First-principles data

Within PBEsol0, LiAg$_2$SbSe$_4$ in I-4, No. 82 (remark: doubtful) is found to have a calculated largest spacing between adjacent energy levels near the Fermi level of 1.777 eV.